DFT results

Compound  Symmetry  System  Method  Remark  Result
α-cristobalite SiO2(101) with 4.9 single silanols per nm²  -  surface O atom (bonded to Si, and to Si of the adsorbate; 0.3 Å below the adsorbate-free surface's top heavy atom) beside the adsorbed product of the step O-H* + SiMe(OMe)3 → O-SiMe(OMe)2* + MeOH, coverage 0.61 per nm²  r2SCAN+rVV10  the product may have lower forms  bond length O-Si 1.61 Å; bond length O-Si (to the adsorbate) 1.62 Å
B on Si's site with added H near the interface of pseudomorphic Si0.75Ge0.25 on Si(001)  -  0.7 Å deep in Si, measured from interface 1  HSE  one site in one model; the passivant doesn't stay bonded at the defect  net spin moment (charge state -2) 0.00 μB
In-Zn-O in the amorphous phase (In:Zn at. ratio 5:1)  -  O atom (neighbours In at 2.14 Å (which has 6 O), In at 2.16 Å (6 O), In at 2.17 Å (5 O), In at 2.21 Å (5 O); 3.04 Å from the defect) at an O vacancy (charge 0; the missing O was bonded to 3 In; nearest metals In at 2.3 Å, In at 2.3 Å, In at 2.4 Å, In at 2.8 Å and In at 3.2 Å), spectral broadening 1 eV, measured ZnO peak used as the energy calibration standard  r2SCAN with a full core hole  such values missed their lab check; a learned potential made the glass  onset of the O K-edge absorption (where the cross-section reaches 0.25 Mb) 531.52 eV; centroid of the O K-edge absorption (over 528 to 548 eV) 538.54 eV; peak energy of the O K-edge absorption (1st of 3 peaks) 533.6 eV; peak energy of the O K-edge absorption (2nd of 3 peaks) 537.7 eV; peak energy of the O K-edge absorption (3rd of 3 peaks) 540.4 eV
one C atom replacing Si in the vicinity of the SiO2/4H-SiC(11-20) interface  -  2.1 Å from interface 2 in a-SiO2, coordinated by 4 O  HISS  one site in one model; the same calculation in HSE06 missed its lab check  transition level above valence band of 4H-SiC (+1/0) 1.23 eV
MgO  Fm-3m  Ti on Mg's site next to a vacancy of O, charge -1, spin 3/2, about C4v symmetry, nucleus: Mg with 5 O at 2.11 to 2.15 Å, 2.81 Å from the atom with the most spin, mean of 4 alike  PBEsol on HSE06 geometries  not a gapped ground state in this method  quadrupole coupling eQVzz/h of ²⁵Mg -3.10 MHz; net spin on the atom (in its Voronoi cell) 0.104 electrons
bare (110)-oriented Mo  -  band of the bend of CH bonded to two C and three Mo (mixed with the bend of CH bonded to two C and two Mo; bend of CH bonded to two C, Mo and Pt; the highest in wavenumber of 4 such; 4 modes per cell) at the reacting site after the step Pt(MeCp)Me3 → Pt(MeCp)Me2* + Me*, supercell cross-section 1.1 nm²  r2SCAN+rVV10  not checked against measurements; other bonds also changed, which the equation doesn't show; the product may have lower forms  infrared intensity (per cell, field normal to the surface) 0.2 km/mol
threefold-coordinated Ga atom with one dangling bond and three As neighbours, near the interface between Al2O3 and In0.5Ga0.5As(110)  -  0.8 Å into the In0.5Ga0.5As from interface 2, the lower (110) face of In0.5Ga0.5As against Al2O3, total charge 0, reaction: Ga-H → bare Ga + H in a nearby bond  RPBE  one path at one site in one model; the bonds that change differ from those named; the products have a lower arrangement; not checked against measurements  reverse barrier 0.46 eV; reaction energy (final less initial state) 0.90 eV
N2O(ads) → N2(ads) + O(ads) on Rh(111) at a PF3 precoverage of 3.0 nm⁻²  -  cell cross-section 1.01 nm^2  RPBE//rev-vdW-DF2  -  activation barrier from the adsorbed reactant 0.53 eV; reverse activation barrier from the separately adsorbed products 2.77 eV; energy of the transition state relative to the gas-phase reactant 0.52 eV; energy of the transition state less that on the clean surface, both relative to the gas 0.13 eV
tetragonal (P42/nmc) Hf0.5Zr0.5O2 doped with Sr on 3.12% of the cation sites, with compensating vacancies on 1.56% and uncompensated vacancies on 1.56% of the O sites  -  relaxed lattice parameters and positions (zero stress), one Zr16Hf15SrO62 SQS, no configurational averaging  r2SCAN+rVV10  the tetragonal cell is distorted, and is tetragonal only on average  effective coordination number of Sr 7.7; mean bond length of Sr 2.520 Å; effective coordination number of Hf 6.6; mean bond length of Hf 2.131 Å; effective coordination number of Zr 6.6; mean bond length of Zr 2.153 Å
InGaZnO4 in the amorphous state  -  reaction Ga-O + NH3 → Ga-NH2 + H-O of one molecule with one Ga-O bond, attack at Ga with 4 O nearest neighbors, breaking a typical 1.84 Å bond to O, which has 2 Ga and 1 Zn neighbors and bond angles of 118° and 122° with that bond  r2SCAN on r2SCAN+rVV10 geometries  the same calculation in r2SCAN+rVV10 missed its lab check on reaction energies; a learned potential made the glass; other bonds change too; the search is unsure in glasses with a metal; the attacked bond doesn't fully break  reaction energy (from the free gas and the empty glass, negative if favourable) 2.38 eV
rutile SnO2  P42/mnm  Cd on Sn's site, charge 0, spin 1, about D2h symmetry, nucleus: O with 2 Sn at 2.04 to 2.05 Å and 1 Cd at 2.15 Å, with the most spin, mean of 4 alike  HSE  -  net p spin on the atom (in its PAW sphere) 0.233 electrons
diamond cubic elemental silicon  -  antimony–zinc complex (Sb_Si–Zn_Si), most stable geometry for each charge state  HSE  -  relaxation volume (charge -1, Fermi level at the valence band top) 13.2 Å³; relaxation volume (charge -1, Fermi level at the conduction band bottom) 16.0 Å³; slope of the formation energy with tensile biaxial strain in the (001) plane (charge -1, Fermi level at the valence band top) -101 meV/%; slope of the formation energy with tensile strain under uniaxial stress along [110] (charge -1, Fermi level at the valence band top, minimum over orientations) -52 meV/%; slope of the formation energy with tensile strain under uniaxial stress along [110] (charge -1, Fermi level at the valence band top, maximum over orientations) -43 meV/%
reaction Hf(MeCp)(CH3)* → Hf(MeCp)* + CH3* on Si-terminated HfSi(210) (axes b < c < a)  -  -  RPBE//rev-vdW-DF2  this method puts whole depositions too far uphill  reaction energy (each species adsorbed separately) 1.06 eV
argutite (germanium oxide)  -  vacancy–hydrogen complex (Va_O–H_i), defect charge +1, point group C2v  HSE06 at r2SCAN's lattice  the H fills the vacancy  mean distance from H to 2 Ge neighbours (for the defect's H) 1.849 Å
an N dangling bond (backed by two Si) with Se in place of the N near the interface of Si3N4 on the polar faces of GaN  -  5.4 Å into the amorphous Si3N4 from interface 1, the Ga face, (0001), of GaN against Si3N4  HISS  one site in one model; the defect moves or rebonds away from this site; the same calculation in HSE06 missed its lab check  transition level above valence band of GaN (+2/0) 1.87 eV
V_O–2H complex near the a-HfO2/a-SiO2 interface in model 2  -  0.3 Å deep in a-HfO2, measured from interface 1  HSE  one site in one model; a lower structure may be missing; includes a wider rearrangement of the stack; its depth differs with its charge; not checked against measurements  passivation reaction energy (negative if exothermic) exchanging atoms with H2 molecules (Fermi level at mid-gap of amorphous HfO2) -0.18 eV